We ran rVV10 on rhombohedral ZrTi3S8 (space group R-3m) and found that its volume per atom is 21.1 A^3/atom.